r2SCAN run on orthorhombic HfIrZn [No. 63] finished: ρ_calc = 14.43 g/cm3, formation energy ΔE_cp relative to the most competing phases = -95 meV per atom, E_coh = 5.81 eV per atom, DOS at the Fermi level = 0.34 per eV per atom